Computed values

1. orthorhombic KHoMo2O8 [#60]: r2SCAN (remark: 4f levels left out) convex hull distance ΔE_hull 0.0 meV per atom, crystallographic density Dx 4.72 g/cm3